Simulation summary

Within r²SCAN, the Pb_Bi defect in Ba5Bi3 in P63/mcm, #193 (sublattice concentration 1/12) is found to have a lattice constant a of 10.29 Å, a lattice constant c of 7.960 Å, a mean distance from the doped site to its 11 nearest neighbours of 3.914 Å and a change in volume per atom of 0.237 %.

HfNi6Ge6 (10-11) in P6/mmm, #191 (11.4 Å thick) was studied in r²SCAN, where its density of states within about 0.2 eV of the Fermi level equals 0.686 states/eV per atom.

Within PBEsol, MnFe3Ni in R3m (remark: doubtful) is found to have a density of states within about 0.2 eV of the Fermi level of 1.479 states/eV per atom, a spin polarisation near the Fermi level of 1.80 % and a largest spin moment on one atom of 1.383 μB.

Within TM, KRb2Pb2Cl8 in P-1 (remark: doubtful: the average over energy may be far from the value at the Fermi level itself, and can even change the other way) is found to have a density of states within about 0.4 eV of the Fermi level of 0.286 states/eV per atom.